{"compound": "surface-hydroxylated bixbyite-structured Y2O3(111) bearing 3.1 bridge-bonded OH per nm²", "system": "surface Y atom (bonded to 6 O, and to O of the adsorbate; 1.5 Å below the adsorbate-free surface's top heavy atom; one of 2 alike) beside reacted HCOOH (split into CHO2 (on Y) and H (on O)), coverage 0.52 per nm²", "method": "PBEsol ΔSCF on r2SCAN+rVV10 geometries", "remark": "its lab check passed, but had no case like this; other products may be lower; less sure for a transition metal in a compound", "core-level Y 3d5/2 binding-energy shift (relative to the substrate's own line) [eV]": 0.50}